According to MACE-MPA-0 (machine-learned potential), the Ni_Rh defect (site 1 of 2) in Al4CoRh2 (P4/mmm) (1 in 8) has a substitutional energy of 0.80 eV.
At the DFT-r2SCAN level, CdZnPd2Ni2Sc2 (P-4m2) shows a cell length a of 4.352 Å, a unit-cell parameter c of 6.531 Å, a mass density of 8.025 g/cc, a ⟨d_NN⟩ of 2.694 Å and a mean separation ⟨d⟩ between nickel and its 12 closest neighbors of 2.840 Å.
At the r2SCAN+rVV10 level, the neutral Vac_Cl defect in TlGeVCl6 (P312) (27-atom cell, from the pure elements) (remark: doubtful: it includes the strain energy of another functional's geometry) shows a defect formation enthalpy ΔH_f of 2.12 eV.
At the DFT-PBEsol level, the (001) facet of In2Au6Pd (C2/m) (8.0 Å film) shows a surface energy γ of 1.14 J/m².
At the DFT-HSE06 level, the (10-10) facet of SnIn5 (R32) (4.9 Å film) shows a work function Φ of 4.14 eV.
At the DFT-r2SCAN level, the (100) facet of Ni8Ir2Fe (C2/m) (12.3 Å film) shows a density of electronic states g(E) within roughly 0.2 eV on either side of the Fermi level of 0.890 states/eV per atom, a spin polarisation in the vicinity of the Fermi level of -58.50 % and a largest single-site spin moment (m_max) of 3.189 μ_B.
According to r2SCAN+SOC, the (100) facet of PdTe5 (P2/m) (15.3 Å film) (remark: doubtful: it includes the strain energy of another functional's geometry) has a surface energy γ of 0.27 J/m².
At the DFT (LDA) level, Al2SbAs (Cmmm) (remark: doubtful: it includes the strain energy of another functional's geometry) shows a heat of formation of -0.21 eV atom⁻¹.
According to r2SCAN+SOC, V (Im-3m) has a density of electronic states g(E) within roughly 0.4 eV on either side of the Fermi level of 1.611 states/eV per atom.
At the SCAN+rVV10 level, the (001) surface of Pb3SeTe2 (P4/nmm) (18.8 Å film) shows an E_vac − E_CBM of 3.80 eV.
According to r2SCAN+rVV10, Nb substituting for Mo in VMo2CrN4 (P-6m2) (1 in 8) has a substitutional energy of -1.17 eV.
At the DFT-r2SCAN level, the (010) facet of Co5Cr (Amm2) (3.7 Å film) (remark: doubtful: it includes the strain energy of another functional's geometry) shows a surface energy γ of 2.79 J/m².
At the DFT-r2SCAN level, Ga2ZnCu2S5 (Cm) shows a photon energy at which the absorption coefficient reaches 10 μm⁻¹ of 2.616 eV, a reflectance (589 nm) of 24.23 %, an index of refraction n for 589 nm light of 2.909, an extinction coefficient k at 589 nm of 0.277, an index of refraction n for 193 nm light of 2.666 and an extinction coefficient k at 193 nm of 1.758.
According to rVV10, W3NbS3Se5 (Cm) has a density of electronic states g(E) within roughly 0.4 eV on either side of the Fermi level of 0.332 states/eV per atom.
In experiments on Al2O3 (phase not stated), the electron affinity is 1.92 eV. According to DFT-HSE06, the (010) surface of Al2O3 (C2/c) (5.7 Å film) has an E_vac − E_CBM of 3.06 eV.
At the DFT-PBEsol level, the Ag_Pt defect (next to 3 Co, 7 Ni and 2 Pt) in Ni4Pt3Co2 (C2/m) (1 in 12) shows a substitutional energy of 1.08 eV.